Simulation summary

| Crystal | Space group | Case | Theory | Surface energy [J/m²] |
|---|---|---|---|---|
| cubic BN (110) | - | d_slab = 7.7 Å | non-SCC DFTB+LJ (tight binding) | 1.74 |
| MnP-type NiGe (100) | - | d_slab = 10.8 Å | PET-OMat-S (machine-learned potential) | 1.63 |
| tetragonal Pb₂MgSeTe₂ (110) | I4mm | d_slab = 12.6 Å | r²SCAN | 0.17 |
| MgCu2TiO4 | C2/m | (010) surface, 7.6 Å film | MACE-MPA-0 (machine-learned potential) | 0.94 |
| rhombohedral TaCu (112̄0) | R3̄m | d_slab = 8.3 Å | PET-MAD-S 1.6 (machine-learned potential) | 1.97 |
| orthorhombic Li₂Mg (100) | Cmcm | d_slab = 4.9 Å | PBE | 0.48 |
| chalcopyrite AgInSe₂ (110) | - | d_slab = 6.6 Å | PBE | 0.27 |
| Ru2PtNi2Al5 | P4/mmm | (110) surface, 6.4 Å film | r²SCAN | 1.82 |